Task: estimate the DFT (r2SCAN) result for an O vacancy with 2 N in place of 2 O beside it near the interface of amorphous SiO2 on amorphous InGaZnO4 (6.4 Å into the amorphous InGaZnO4 from interface 1) (remark: one site in one model; shallow levels aren't counted; the defect moves or rebonds away from this site; a nearby site is lower; a lower state of another sort isn't counted; includes a wider rearrangement of the stack; a more oxidized form may be more stable).
Answer: stable charge state at the a-InGaZnO4 VBM 6 e and stable charge state at the CBM of amorphous InGaZnO4 0.00 e